compound, symmetry, method, bulk modulus [GPa]
Pb₂Sn₂SeTe₃, #12, PET-MAD-S 1.6 (machine-learned potential), 41